A neutral Nb self-interstitial in Nb2CSe2 (P-3m1) (35-atom cell, from the pure elements) was studied in HSE06 (remark: doubtful: it includes the strain energy of another functional's geometry), where its formation energy equals 1.43 eV. Within PBEsol, a (110) film of MgPtIn (about 11 Å thick, with Ga for the outermost In) is found to have a work function of 3.93 eV. Within LDA, the (1 0 0) face of GaAl2P2Sb (I-4m2) (10.0 Å film) is found to have an electron affinity of 4.59 eV. GeSi3C3Sn (P3m1) was studied in r²SCAN+SOC, where its density of states within about 0.4 eV of the Fermi level equals 0.115 states/eV per atom. The (10-10) surface of AcOH (R-3m) (7.2 Å film) was studied in HSE06, where its calculated band gap equals 3.40 eV. A Se dopant on a Te site (next to 3 Sc) in Sc2GeSb2Te7 (P-3m1) (1 in 21) was studied in HSE06 (remark: doubtful: it includes the strain energy of another functional's geometry), where its substitution energy equals -0.72 eV. The (0 0 1) face of Ca2Ni2Ga3 (C2/m) (12.3 Å film) was studied in PBEsol, where its work function equals 3.65 eV. Yb2Co3NiSi4 (C222) was studied in MACE-MPA-0 (machine-learned potential), where its volume equals 14.9 Å³/atom. The (1 0 0) face of Hf2Ni2GaBi (I-42d) (8.5 Å film) was studied in r²SCAN+rVV10 (remark: doubtful: the gap is so narrow that the bands may be crossed or inverted), where its calculated band gap equals 0.03 eV. The (11-20) face of KTlAu2Te2 (P-3m1) (7.0 Å film) was studied in HSE06, where its calculated band gap equals 1.64 eV. The (110) surface of NbPdSi (Pnma) (8.1 Å film) was studied in HISS (remark: doubtful: it includes the strain energy of another functional's geometry), where its surface energy equals 2.51 J/m2. The (100) surface of YAuCuSi2 (I-4m2) (6.1 Å film) was studied in PET-OMAD-S (machine-learned potential), where its surface energy equals 1.45 J/m2.